First-principles data

- TaRu3 (space group P63/mmc): DFT-r2SCAN lowest zone-center optical phonon frequency (negative if imaginary) 48.28 cm-1
- NbMoTiC3 (space group C2): PET-OMat-S (machine-learned potential) ω_max(Γ) of the simulation cell 695.0 cm-1
- SnAgSeF (space group P4/nmm): DFT-r2SCAN CBM effective mass 0.66 m0
- NbSc2NaO6 (space group R3): DFT-HSE06 elastic constant C33 215.5 GPa, elastic constant C44 59.14 GPa, ω_max(Γ) of the simulation cell 728.6 cm-1, ν_H 0.290, polycrystalline longitudinal sound velocity 7.381 km/s, isotropic aggregate V_S 4.015 km/s